Within r²SCAN+rVV10, atomic fluorine adsorbate on unpassivated GaAs(110) (coverage of 0.74 × 10¹⁴ cm⁻²) is found to have a shortest F_ads–Ga_surf bond distance of 1.77 Å.
hexafluorobutadiene adsorbed on fluorinated β-Ga2O3(010), with 2.9 terminal F and 8.7 bridging F per nm² (undissociated, 0.73 molecules/nm²) was studied in r²SCAN+rVV10 (remark: the surface is metastable, as it has a lower form), where its shortest F_ads–Ga_surf bond distance equals 2.21 Å, its largest Δd(C-F) on adsorption equals 0.057 Å and its largest Δd(C-C) on adsorption equals -0.015 Å.
atomic F adsorbed on GaN(0001), with three Cl for every four top Ga atoms (coverage 0.95 per nm²) was studied in r²SCAN+rVV10 (remark: the slab has an unscreened polarization field; at best metastable, as a reacted form is lower in r2SCAN+rVV10), where its shortest F_ads–Ga_surf bond distance equals 1.78 Å.